Computed values

According to LAK ΔSCF on r²SCAN geometries, a hydroxyl's O at interstitial H (charge -1; with two electrons trapped on metals) in amorphous In-Ga-Zn oxide (In:Ga:Zn = 1:3:2) (remark: a learned potential made the glass; without the cell's charged background, about 0.2 eV higher per unit of positive charge; some sites may ionize in a larger cell; some sites include a lasting rearrangement of the glass; most sites are probably less stable than at charge +1) has a mean O 1s core-level binding-energy shift over 21 sites (relative to the O mean in the defect-free film) of 0.96 eV, an O 1s binding energy minus its mean over O atoms in the defect-free film, lowest of 21 sites of -0.10 eV, an O 1s chemical shift with respect to the average O 1s binding energy in the defect-free film, highest of 21 sites of 1.72 eV, a ΔBE(O 1s) vs. the defect-free film's O mean, avg. of the 7 sites bonded to 1 Ga + 1 Zn of 1.01 eV and a mean O 1s core-level binding-energy shift over the 3 sites bonded to 1 In, 1 Ga and 1 Zn (relative to the O mean in the defect-free film) of 0.30 eV.

According to HSE06 ΔSCF on r²SCAN+rVV10 geometries, an O atom (in C4H12HfO4; bonded to C and Hf, and to Si of the surface; one of 2 alike) of reacted Hf(OMe)4 (turned into C4H12Cl2HfO4 (with Cl2 from the slab, on Si)) on Si(100)-(2×1), with one Cl on each dimer atom (coverage 0.85 per nm²) (remark: not checked against measurements; other products may be lower) has an O 1s core-electron binding energy shift (ΔCEBE) relative to O bonded to both C and Hf in gas-phase tetramethoxyhafnium of 1.04 eV.

According to HSE06 ΔSCF, an O atom (bonded to 3 Al at 1.76 to 2.01 Å; 1.3 Å into the amorphous Al2O3 from the interface) in a stack of o-Hf0.5Zr0.5O2(100)/a-Al2O3 heterostructure (remark: atoms' shifts narrowly missed their lab check; one small model of the interface; the alloy is an ordered stand-in; includes this model's interface dipole) has an O 1s BE shift (vs. mean line inside orthorhombic Hf0.5Zr0.5O2) of 1.03 eV.

According to HSE06 ΔSCF on r²SCAN geometries, an O atom (neighbours Ga at 1.89 Å (which has 4 O), Ga at 2.05 Å (5 O), In at 2.32 Å (5 O), In at 2.35 Å (5 O); 2.8 Å from the defect) at an O vacancy (charge 0; the missing O was bonded to 3 In and 1 Zn; nearest metals Zn at 1.6 Å, In at 1.6 Å, In at 2.3 Å, In at 2.5 Å and Ga at 3.6 Å) in amorphous InGaZnO4 (remark: not checked against measurements; a learned potential made the glass) has a XPS chemical shift ΔEb of the O 1s level relative to its mean in the defect-free film of 0.25 eV.

According to LAK ΔSCF on r²SCAN geometries, an O atom (neighbours In at 2.06 Å (which has 6 O), In at 2.07 Å (5 O), In at 2.23 Å (6 O)) in non-crystalline In2O3 (defect-free, quenched sample 4) (remark: not checked against measurements; a learned potential made the glass) has a XPS chemical shift ΔEb of the O 1s level relative to its mean in the defect-free film of -0.24 eV.

At the r²SCAN ΔSCF level, a random atom in amorphous oxide of In and Zn in the atomic ratio 2:1 (defect-free) (remark: not checked against measurements; a learned potential made the glass) shows an O 1s chemical shift with respect to the average O 1s binding energy in the defect-free film, highest of 16 sites of 0.36 eV, an intersite spread in the chemical shift of the O 1s photoelectron binding energy (1σ, 16 sites) of 0.25 eV, a ΔBE(O 1s) vs. the defect-free film's O mean, avg. of the 3 sites bonded to 2 In + 2 Zn of -0.15 eV, a ΔBE(O 1s) vs. the defect-free film's O mean, avg. of the 3 sites bonded to 3 In + 1 Zn of 0.18 eV, a mean O 1s core-level binding-energy shift over the 4 sites bonded to 4 In (relative to the O mean in the defect-free film) of 0.14 eV and a ΔBE(O 1s) vs. the defect-free film's O mean, avg. of the 3 sites bonded to 1 In + 3 Zn of -0.03 eV.

According to HSE06 ΔSCF on r²SCAN geometries, interstitial Cu in monoclinic HfO2 (P21/c) (charge -1, atom: O with 1 Cu at 1.95 Å and 3 Hf at 2.14 to 2.18 Å, 2.0 Å from the defect) (remark: such values missed their lab check) has an O 1s BE shift referenced to the same crystallographic site in the pristine host of 0.20 eV and an O 1s binding energy minus its site-averaged value in the defect-free lattice of -0.06 eV.

At the r²SCAN ΔSCF level, an O atom (of a hydroxyl; neighbours Zn at 1.96 Å (which has 4 O), Zn at 2.03 Å (4 O), In at 2.46 Å (4 O); H at 0.976 Å; 0.98 Å from the defect) at interstitial H (charge -1; as a hydroxyl; nearest metals Zn at 2.3 Å, Zn at 2.4 Å, Zn at 2.4 Å, Zn at 2.5 Å and In at 2.8 Å) in amorphous In-Zn oxide (In:Zn = 1:5) (remark: a learned potential made the glass; it may ionize in a larger cell; metals trap two of the electrons, and in HSE06 such forms are almost never as stable as charge +1; without the cell's charged background, about 0.2 eV higher per unit of positive charge) shows a XPS chemical shift ΔEb of the O 1s level relative to its mean in the defect-free film of 1.09 eV.

At the r²SCAN ΔSCF on r²SCAN+rVV10 geometries level, an O atom (in C9H23HfN2O; bonded to C and Hf; accepting an H bond from O) of the adsorbed product of the step O-Hf(NEtMe)3* + iPrOH → O-Hf(NEtMe)2(OiPr)* + HNEtMe (earlier: Hf(NEtMe)4 binds at O-H and loses NEtMe as HNEtMe) on α-cristobalite SiO2(101) surface with 4.9 single silanol groups per nm² (coverage 0.61 per nm²) (remark: not checked against measurements; the product may have lower forms) shows a core-level O 1s binding-energy shift (relative to O bonded to H and C in gaseous iPrOH) of -1.99 eV, an initial-state part of the O 1s shift (relative to O bonded to H and C in gaseous iPrOH) of 0.14 eV and a final-state (screening) part of the O 1s shift (relative to O bonded to H and C in gaseous iPrOH) of -2.13 eV.

According to HSE06 ΔSCF on r²SCAN geometries, an O atom (neighbours Ga at 1.86 Å (which has 5 O), In at 2.04 Å (5 O), In at 2.14 Å (6 O); H at 2.26 Å; 2.26 Å from the defect) at interstitial H (charge -1; as H on metal; nearest metals Ga at 1.5 Å, Ga at 2.1 Å, In at 2.8 Å, Ga at 2.8 Å and In at 2.9 Å) in amorphous In-Ga oxide (In:Ga = 1:2) (remark: not checked against measurements; a learned potential made the glass; usually not the lowest form at this charge; without the cell's charged background, about 0.2 eV higher per unit of positive charge) has a XPS chemical shift ΔEb of the O 1s level relative to its mean in the defect-free film of -0.33 eV.

According to HSE06 ΔSCF on r²SCAN geometries, a random atom in amorphous oxide of Ga and Zn in the atomic ratio 2:1 (defect-free) (remark: not checked against measurements; a learned potential made the glass) has an O 1s chemical shift with respect to the average O 1s binding energy in the defect-free film, highest of 16 sites of 0.58 eV, an intersite spread in the chemical shift of the O 1s photoelectron binding energy (1σ, 16 sites) of 0.42 eV, a ΔBE(O 1s) vs. the defect-free film's O mean, avg. of the 8 sites bonded to 2 Ga + 1 Zn of -0.15 eV, a ΔBE(O 1s) vs. the defect-free film's O mean, avg. of the 3 sites bonded to 1 Ga + 2 Zn of -0.48 eV, a mean Zn 2p core-level binding-energy shift over 4 sites (relative to the Zn mean in the defect-free film) of -0.05 eV and a Zn 2p binding energy minus its mean over Zn atoms in the defect-free film, lowest of 4 sites of -0.15 eV.

According to r²SCAN ΔSCF, an O atom (neighbours In at 2.12 Å (which has 5 O), In at 2.15 Å (5 O), In at 2.20 Å (5 O), In at 2.27 Å (6 O)) in amorphous In-Ga oxide (In:Ga = 3:1) (defect-free, quenched sample 4) (remark: not checked against measurements; a learned potential made the glass) has a XPS chemical shift ΔEb of the O 1s level relative to its mean in the defect-free film of 0.29 eV.

At the HSE06 ΔSCF on r²SCAN+rVV10 geometries level, an O atom (bonded to H and C, and to In of the surface) of intact adsorbed EtOH on bare InP(110) (coverage 0.68 per nm²) (remark: not checked against measurements) shows a core-level O 1s binding-energy shift (relative to O bonded to H and C in gaseous EtOH) of -0.72 eV.

According to LAK ΔSCF on r²SCAN geometries, an O atom (neighbours Ga at 1.87 Å (which has 4 O), Ga at 1.92 Å (4 O), Ga at 1.92 Å (4 O); 2.65 Å from the defect) at an O vacancy holding one H (charge +1; as H on metal; the missing O was bonded to 2 In and 2 Ga; nearest metals Ga at 2.1 Å, In at 2.2 Å, In at 2.2 Å, Ga at 2.4 Å and In at 3.5 Å) in amorphous indium gallium zinc oxide with an atomic ratio of In:Ga:Zn = 3:2:1 (remark: not checked against measurements; a learned potential made the glass; without the cell's charged background, about 0.2 eV higher per unit of positive charge) has a XPS chemical shift ΔEb of the O 1s level relative to its mean in the defect-free film of 1.17 eV.

At the r²SCAN ΔSCF on HSE06 geometries level, an O atom (bonded to 1 H at 0.97 Å and 1 Si at 1.65 Å with an angle of 112°; bonded to the added H; 3.1 Å into the amorphous SiO2 from the interface at the Si face (0001) of 4H-SiC) at interstitial H (charge +1; 3.8 Å into the amorphous SiO2 from the interface at the Si face (0001) of 4H-SiC) in a stack of 4H-SiC slab with SiO2-covered polar surfaces (remark: atoms' shifts narrowly missed their lab check; one small model of the interface; a bond of the stack has broken) shows a core-level shift (CLS) of O 1s from its mean binding energy inside the pristine (defect-free) amorphous SiO2 of 1.53 eV.

According to LAK ΔSCF on r²SCAN geometries, an O atom (bonded to 1 Al at 1.88 Å and 3 Mo at 2.06 to 2.17 Å; 1.2 Å outside the electrode's outer plane) in a stack of a-Al2O3 between two Mo(110) contacts (6.2 extra O/nm²) (remark: atoms' shifts narrowly missed their lab check; one small model of the interface; the stack has a lower, rebuilt form; the shift's zero is unsure by a few tenths of an eV) has an O 1s binding energy shift relative to the average in amorphous Al2O3 at 3 to 5.5 Å from the metal of -1.20 eV.